Simulation summary

germanium, substitutional yttrium (YGe), defect charge +1, Y relaxes away from the ideal site; hybrid DFT (HSE06) (remark: from a small supercell, whose images affect the defect strongly; rough, as an atom is too loosely held to be harmonic); Y–Ge stretching force constant for the 2 nearest Ge atoms among the neighbors of Y and of its initial site 5.9 eV/Å²; stretching constant k(Y–Ge) for the 3rd–4th nearest Ge among atoms neighboring Y or its starting site 4.7 eV/Å²